Simulation summary

| crystal | case | functional | remark | result |
|---|---|---|---|---|
| Ru–ring bond cleavage in Ru(cyclo[CH2CHCHCHCHCH])(CO)3* on Ru(10-11) to give adsorbed Ru(CO)3 and adsorbed cyclo[CH2CHCHCHCHCH] | - | rev-vdW-DF2 | this method puts whole depositions too far uphill; a ligand is bound by another atom than usual | energy of reaction with all species adsorbed separately -0.54 eV |
| pristine Mo(110) | reaction C2H5S* + H2 → C2H6S + H* at a full inhibitor layer of diethyl sulfide (bound by Et2S → C2H5S* + C2H5*; 2.6 per nm²), surface cell area 1.54 nm² | r2SCAN+rVV10 | this method missed its lab check on layers' densities and losses; the reference surface relaxed to a lower form | final-state energy with products adsorbed, relative to reactants at infinite separation 0.26 eV; ΔEr for non-interacting reactants going to non-interacting products 1.87 eV; energy of desorption of the volatile product 1.61 eV |